Computed values

- Bi1 Sb1 Te3 (space group P21/m), two-dimensional (2D) nanosheet, 2 layers: PBE+D3(BJ) average distance from each atom to its closest neighbor 3.030 angstrom, separation of the outermost nuclei along the surface normal 17.59 angstrom, average layer spacing d_avg 10.12 angstrom
- In1 N3 Sc2 (space group Immm), (001) surface plane, 14.4 Å film: PBEsol average distance from each atom to its closest neighbor 2.170 angstrom, film thickness measured between the outermost atomic centers 12.82 angstrom, closest atom–atom distance 2.116 angstrom
- Ag1 Cu1 In2 S4 (space group I-4), (100) surface plane, 5.6 Å film: PBEsol average distance from each atom to its closest neighbor 2.292 angstrom, film thickness measured between the outermost atomic centers 5.553 angstrom, closest atom–atom distance 2.102 angstrom
- Al6 C3 S2 Se1 (space group P31m), (10-10) surface plane, 15.5 Å film: PBEsol average distance from each atom to its closest neighbor 2.026 angstrom, film thickness measured between the outermost atomic centers 14.46 angstrom, closest atom–atom distance 1.834 angstrom
- Al1 In2 N3 (space group Cmc21), (100) surface plane, 5.1 Å film: PBE average distance from each atom to its closest neighbor 1.981 angstrom, film thickness measured between the outermost atomic centers 3.222 angstrom, closest atom–atom distance 1.923 angstrom
- zinc-blende NbN, (110) surface plane, 10.1 Å film: PBE average distance from each atom to its closest neighbor 2.019 angstrom, film thickness measured between the outermost atomic centers 8.780 angstrom, closest atom–atom distance 1.954 angstrom
- As1 In3 P1 Sb1, thin (100)-oriented layer, about 9 Å thick ({100} on the underlying tetragonal axes), with N for the outermost As: PBE average distance from each atom to its closest neighbor 2.541 angstrom, separation of the outermost nuclei along the surface normal 7.333 angstrom, nearest-neighbour distance from a substitution site to the rest of the slab 2.118 angstrom
- rock-salt MnO (space group Fm-3m), (001) surface plane, 6.7 Å film: PBE (remark: not the ground state) average distance from each atom to its closest neighbor 2.223 angstrom, film thickness measured between the outermost atomic centers 4.478 angstrom, closest atom–atom distance 2.223 angstrom
- alpha-LiGaO2, (11-20) surface plane, 8.7 Å film: LDA average distance from each atom to its closest neighbor 1.920 angstrom, film thickness measured between the outermost atomic centers 7.175 angstrom, closest atom–atom distance 1.815 angstrom
- Cd4 Hg1 S5 (space group R3m), (11-20) surface plane, 6.3 Å film: PBE average distance from each atom to its closest neighbor 2.512 angstrom, film thickness measured between the outermost atomic centers 4.555 angstrom, closest atom–atom distance 2.481 angstrom
- Ni4GeSi, (010) film, about 10 Å thick (on the ordered crystal's own axes), with Sn for the outermost Ge: PBEsol average distance from each atom to its closest neighbor 2.321 angstrom, separation of the outermost nuclei along the surface normal 10.03 angstrom, nearest-neighbour distance from a substitution site to the rest of the slab 2.537 angstrom
- Al1 Mn2 Zn1 (space group P4/mmm), (110) surface plane, 7.7 Å film: PBEsol average distance from each atom to its closest neighbor 2.554 angstrom, film thickness measured between the outermost atomic centers 5.891 angstrom, closest atom–atom distance 2.527 angstrom